Calculated properties

r2SCAN gives Heusler FeRu₂Si a plasma frequency of 4.60 eV, a root mean square (RMS) electron velocity on the Fermi surface of 4.33 ×10⁵ m/s, a ρ0λ product of 11.8 ×10⁻¹⁶ Ω m² and a spin polarization of the current of 81 %.

r2SCAN gives rhombohedral ordered Hf₀.₂₅Zr₀.₇₅N (R-3m) a plasma frequency of 7.91 eV, a root mean square (RMS) electron velocity on the Fermi surface of 9.56 ×10⁵ m/s, a ρ0λ product of 7.83 ×10⁻¹⁶ Ω m², a ħω_p,min of 7.53 eV, a maximum plasma frequency of 8.09 eV and a ρ × λ (best axis) of 7.52 ×10⁻¹⁶ Ω m².

r2SCAN gives orthorhombic intermetallic TiNbPt₂ (Cmmm) a plasma frequency of 5.22 eV, a root mean square (RMS) electron velocity on the Fermi surface of 5.26 ×10⁵ m/s, a ρ0λ product of 10.4 ×10⁻¹⁶ Ω m², a ħω_p,min of 4.40 eV, a maximum plasma frequency of 5.64 eV and a ρ × λ (best axis) of 8.84 ×10⁻¹⁶ Ω m².

r2SCAN gives La2NiGe2 (C2/m) a plasma frequency of 2.47 eV, a root mean square (RMS) electron velocity on the Fermi surface of 2.80 ×10⁵ m/s, a ρ0λ product of 26.4 ×10⁻¹⁶ Ω m², a ħω_p,min of 2.07 eV, a maximum plasma frequency of 2.90 eV and a ρ × λ (best axis) of 21.5 ×10⁻¹⁶ Ω m².

r2SCAN gives CaRuCu (Imma) a plasma frequency of 4.98 eV, a root mean square (RMS) electron velocity on the Fermi surface of 6.16 ×10⁵ m/s, a ρ0λ product of 13.1 ×10⁻¹⁶ Ω m², a ħω_p,min of 2.75 eV, a maximum plasma frequency of 7.22 eV and a ρ × λ (best axis) of 6.98 ×10⁻¹⁶ Ω m².

r2SCAN predicts that hexagonal GaN₂SbTi₄ (P-6m2) has a plasma frequency of 4.05 eV, a root mean square (RMS) electron velocity on the Fermi surface of 3.32 ×10⁵ m/s, a ρ0λ product of 11.2 ×10⁻¹⁶ Ω m², a ħω_p,min of 2.05 eV, a maximum plasma frequency of 4.75 eV and a ρ × λ (best axis) of 8.27 ×10⁻¹⁶ Ω m².

r2SCAN gives tetragonal strontium manganese palladium arsenide Sr₂MnPd₄As₃ (P-4m2) a plasma frequency of 2.89 eV, a root mean square (RMS) electron velocity on the Fermi surface of 3.63 ×10⁵ m/s, a ρ0λ product of 23.1 ×10⁻¹⁶ Ω m², a ħω_p,min of 2.37 eV, a maximum plasma frequency of 3.11 eV and a ρ × λ (best axis) of 19.6 ×10⁻¹⁶ Ω m².

r2SCAN gives Ti6Sn5 (P63/mmc) a plasma frequency of 1.80 eV, a root mean square (RMS) electron velocity on the Fermi surface of 1.91 ×10⁵ m/s, a ρ0λ product of 31.8 ×10⁻¹⁶ Ω m², a ħω_p,min of 1.77 eV, a maximum plasma frequency of 1.85 eV and a ρ × λ (best axis) of 31.6 ×10⁻¹⁶ Ω m².

r2SCAN predicts that hexagonal intermetallic La₆RhIn₂ (P-62m) has a plasma frequency of 1.65 eV, a root mean square (RMS) electron velocity on the Fermi surface of 1.75 ×10⁵ m/s, a ρ0λ product of 34.3 ×10⁻¹⁶ Ω m², a ħω_p,min of 1.17 eV, a maximum plasma frequency of 2.34 eV and a ρ × λ (best axis) of 18.1 ×10⁻¹⁶ Ω m².

r2SCAN gives La2TiAu3Al4 (P-4m2) a plasma frequency of 2.12 eV, a root mean square (RMS) electron velocity on the Fermi surface of 2.20 ×10⁵ m/s, a ρ0λ product of 28.3 ×10⁻¹⁶ Ω m², a ħω_p,min of 1.29 eV, a maximum plasma frequency of 2.43 eV and a ρ × λ (best axis) of 22.8 ×10⁻¹⁶ Ω m².

r2SCAN predicts that trigonal intermetallic YAu₂ZnAl₂ (P-3m1) has a plasma frequency of 5.92 eV, a root mean square (RMS) electron velocity on the Fermi surface of 7.74 ×10⁵ m/s, a ρ0λ product of 11.3 ×10⁻¹⁶ Ω m², a ħω_p,min of 4.85 eV, a maximum plasma frequency of 6.39 eV and a ρ × λ (best axis) of 10.0 ×10⁻¹⁶ Ω m².

r2SCAN gives HfMoGa2 (Pnma) a plasma frequency of 2.80 eV, a root mean square (RMS) electron velocity on the Fermi surface of 3.53 ×10⁵ m/s, a ρ0λ product of 24.2 ×10⁻¹⁶ Ω m², a ħω_p,min of 2.18 eV, a maximum plasma frequency of 3.08 eV and a ρ × λ (best axis) of 20.4 ×10⁻¹⁶ Ω m².

r²SCAN+rVV10 gives LaSnSb2 (C2221) a plasma frequency of 3.22 eV, a root mean square (RMS) electron velocity on the Fermi surface of 4.38 ×10⁵ m/s, a ρ0λ product of 26.0 ×10⁻¹⁶ Ω m², a ħω_p,min of 1.56 eV, a maximum plasma frequency of 4.08 eV and a ρ × λ (best axis) of 16.4 ×10⁻¹⁶ Ω m².

r2SCAN gives monoclinic intermetallic La₈CoRuIr₂ (P2/m) a plasma frequency of 2.45 eV, a root mean square (RMS) electron velocity on the Fermi surface of 3.21 ×10⁵ m/s, a ρ0λ product of 27.6 ×10⁻¹⁶ Ω m², a ħω_p,min of 2.26 eV, a maximum plasma frequency of 2.74 eV and a ρ × λ (best axis) of 22.4 ×10⁻¹⁶ Ω m².

r²SCAN+U gives cubic barium tantalum vanadium oxide Ba₄Ta₃VO₁₂ (Im-3m) a plasma frequency of 2.11 eV, a root mean square (RMS) electron velocity on the Fermi surface of 4.05 ×10⁵ m/s, a ρ0λ product of 45.3 ×10⁻¹⁶ Ω m² and a spin polarization of the current of -100 %.

r2SCAN predicts that tetragonal ordered Mg₇In₀.₅Al₀.₅ (P4/mmm) has a plasma frequency of 7.22 eV, a root mean square (RMS) electron velocity on the Fermi surface of 10.7 ×10⁵ m/s, a ρ0λ product of 10.5 ×10⁻¹⁶ Ω m², a ħω_p,min of 7.17 eV, a maximum plasma frequency of 7.31 eV and a ρ × λ (best axis) of 10.4 ×10⁻¹⁶ Ω m².